Calculated properties

EAM (force field) predicts that Ti2W5 in #69 has a lowest optical phonon at the zone centre (negative if imaginary) of 36.66 cm⁻¹.